Computed values

formula; space group; system; theory; result
SnCu2RhSc4; R-3m; -; PBEsol+DMFT; "largest paramagnetic-state d-shell local moment at long times 0.023 μ_B; max. instantaneous d moment 1.190 μ_B; quasiparticle mass enhancement 1.006"
RhLiSe2; P-3m1; at 4 GPa; PBEsol+DMFT; "largest paramagnetic-state d-shell local moment at long times 0.036 μ_B; max. instantaneous d moment 1.164 μ_B"